{"compound": "ScTaRe3Al", "space_group": "P63mc", "method": "r²SCAN", "shear modulus [GPa]": 107, "Young's modulus [GPa]": 278}
{"compound": "Zn₂BeS₃", "space_group": "#36", "method": "HSE06", "calculated band gap [eV]": 4.1}
{"compound": "Gd3AuO6", "space_group": "P-1", "method": "r²SCAN", "density [g/cm³]": 9.01, "energy above competing phases [meV/atom]": -14, "cohesive energy [eV/atom]": 6.16}
{"compound": "YMgReN₄", "space_group": "#91", "method": "HSEsol", "calculated band gap [eV]": 2.8}
{"compound": "ScMg2BTe", "space_group": "P4/mmm", "system": "(001) surface", "method": "r2SCAN+rVV10", "surface energy [J/m²]": 0.8}
{"compound": "MgIn₂SnSb₄", "space_group": "#121", "method": "HSE06", "calculated least direct gap [eV]": 0.73}
{"compound": "Li₂MnHfO₄", "space_group": "#91", "method": "r2SCAN+U", "volume [Å³ per atom]": 10}
{"compound": "TlBi₂", "space_group": "#191", "system": "(303̄1)-oriented surface", "method": "r2SCAN+rVV10", "work function [eV]": 3.9}
{"compound": "La₂AlP₃", "space_group": "#62", "method": "r²SCAN", "volume [Å³ per atom]": 24}
{"compound": "NiPt₃Al₆", "space_group": "#156", "method": "r²SCAN", "bulk modulus [GPa]": 162}
{"compound": "KInGe₄Se₆S₄", "space_group": "#20", "method": "r2SCAN+rVV10", "volume [Å³ per atom]": 29}
{"compound": "CsSc₁₂Te₁₅", "space_group": "#189", "method": "r2SCAN+rVV10", "volume [Å³ per atom]": 31}